We ran PET-OMat-S (machine-learned potential) on Cd substituting for Cu (Cd<sub>Cu</sub>) in AgCuS (Pnma, no. 62) (on 1 of 8 sublattice sites) and found that its substitution energy is 0.30 eV. When Cd substituting for In (Cd<sub>In</sub>) (site 2 of 2) in InGa<sub>2</sub>N<sub>3</sub> (R3, no. 146) (on 1 of 4 sublattice sites) is calculated with PBE, the substitution energy is 2.16 eV. When B substituting for Si (site 1 of 3) in SnSi3Ge4 (Cm) (1 in 12) is calculated with LDA (remark: doubtful: it includes the strain energy of another functional's geometry), the substitution energy is 0.74 eV. We ran PBEsol on Sn substituting for P in Au2PbP2 (Cmcm) (1 in 12) (remark: doubtful: it includes the strain energy of another functional's geometry) and found that its substitution energy is 1.05 eV. We ran SevenNet-l3i5 (machine-learned potential) on Ta substituting for Ti (Ta<sub>Ti</sub>) (site 3 of 3) in ordered Zr<sub>0.25</sub>Ti<sub>0.75</sub>O<sub>2</sub> (Pm, no. 6) (on 1 of 6 sublattice sites) (remark: doubtful) and found that its substitution energy is 0.62 eV. When S substituting for P (S<sub>P</sub>) in TaNbMoP<sub>3</sub> (R3, no. 146) (on 1 of 12 sublattice sites) is calculated with PET-OMat-S (machine-learned potential), the substitution energy is 0.05 eV. We ran PBEsol on Ge substituting for Si (Ge<sub>Si</sub>) in low cristobalite (SiO<sub>2</sub>) (on 1 of 8 sublattice sites) and found that its substitution energy is 3.68 eV. We ran r²SCAN+rVV10 on Se substituting for Sb (Se<sub>Sb</sub>) in MgAgSb (I-4m2, no. 119) ((001)-oriented, in-plane biaxial strain of +1.2%, 1 of 8 sites doped) (remark: doubtful: it includes the strain energy of another functional's geometry) and found that its substitution energy is 0.01 eV.